Formula	System	Functional	Remark	Result
amorphous InGaZnO4 (a-InGaZnO4)	O atom (bonded to 2 In, 1 Ga and 1 Zn; 2.76 Å from the defect) at an O vacancy holding two H (charge 0; as two H on metals; the missing O was bonded to 2 Ga and 1 Zn; nearest metals Ga at 1.9 Å, Zn at 2.1 Å, Ga at 2.5 Å, Ga at 3.1 Å and Zn at 3.4 Å)	HSE06 on r2SCAN geometries	such values missed their lab check; a learned potential made the glass	C_Q(¹⁷O) 2.23 MHz
a-InGaZnO (In:Ga:Zn = 2:1:2)	O atom (neighbours Zn at 1.98 Å (which has 4 O), Zn at 2.00 Å (4 O), In at 2.09 Å (5 O), Zn at 2.16 Å (5 O); 2.48 Å from the defect) at interstitial H (charge -1; as H on metal; nearest metals Zn at 1.5 Å, Zn at 1.9 Å, Zn at 2.3 Å, In at 2.7 Å and Zn at 3.3 Å)	LAK on r2SCAN geometries	such values missed their lab check; a learned potential made the glass; usually not the lowest form at this charge; includes a lasting rearrangement of the glass; the sign means little, as η is near 1	C_Q(¹⁷O) 3.24 MHz; η_Q 0.96